Computed values

Formula	Case	Functional	d_min(S_ads-Hf_surf) [Å]	d_min(S_ads-O_surf) [Å]
atomic S adsorbed on bare monoclinic HfO2(-111)	coverage 0.76 per nm²	r2SCAN+rVV10	2.60	1.73